C1 P3 S3 Y8 [R3̄m] was studied in DFT-r2SCAN, where its reflection dip wavelength λ_dip equals 650 nm and its dip reflectivity R_dip equals 15 %.
Within DFT-r2SCAN, Al1 Mg1 Si1 [Pnma] is found to have a reflection dip wavelength λ_dip of 590 nm and a dip reflectivity R_dip of 53 %.
Within r²SCAN+rVV10, Cu1 Lu1 Rb1 Te3 [Cmcm] is found to have a reflection dip wavelength λ_dip of 680 nm and a dip reflectivity R_dip of 12 %.
Cs2Ag2Br5 [P4/mmm] was studied in r²SCAN+rVV10, where its reflection dip wavelength λ_dip equals 530 nm and its dip reflectivity R_dip equals 4 %.
Within DFT-r2SCAN, Al3 Ru1 Sc3 Si2 [P6̄2m] is found to have a reflection dip wavelength λ_dip of 540 nm and a dip reflectivity R_dip of 44 %.
Within DFT-r2SCAN, Ga8 Ru1 Zr2 [P4/mmm] is found to have a reflection dip wavelength λ_dip of 530 nm and a dip reflectivity R_dip of 49 %.
Within DFT-r2SCAN, MnNi5Si [P4/mmm] is found to have a reflection dip wavelength λ_dip of 670 nm and a dip reflectivity R_dip of 57 %.
Pt4 Sn1 Sr1 [F4̄3m] was studied in DFT-r2SCAN, where its reflection dip wavelength λ_dip equals 690 nm and its dip reflectivity R_dip equals 56 %.
Within DFT-r2SCAN, ScRhPtSn [F-43m] is found to have a reflection dip wavelength λ_dip of 570 nm and a dip reflectivity R_dip of 37 %.
Au1 Hf3 [Pm3̄n] was studied in DFT-r2SCAN, where its reflection dip wavelength λ_dip equals 420 nm and its dip reflectivity R_dip equals 50 %.
Sr2IrP [P21/m] was studied in r²SCAN+rVV10, where its reflection dip wavelength λ_dip equals 510 nm and its dip reflectivity R_dip equals 32 %.
Ag1 Ir1 Pd2 Sc4 [R3̄m] was studied in DFT-r2SCAN, where its reflection dip wavelength λ_dip equals 420 nm and its dip reflectivity R_dip equals 25 %.
Within DFT-r2SCAN, MgNi2Ga [P4/mmm] is found to have a reflection dip wavelength λ_dip of 420 nm and a dip reflectivity R_dip of 36 %.
Ba2 Pt2 Zn1 [Fdd2] was studied in DFT-r2SCAN, where its reflection dip wavelength λ_dip equals 490 nm and its dip reflectivity R_dip equals 36 %.
C1 Ga2 Mn6 [P4/mmm] was studied in DFT-r2SCAN, where its reflection dip wavelength λ_dip equals 470 nm and its dip reflectivity R_dip equals 45 %.
Within DFT-r2SCAN, Ag1 Cu1 S4 Sn2 [Fmm2] is found to have a reflection dip wavelength λ_dip of 430 nm and a dip reflectivity R_dip of 23 %.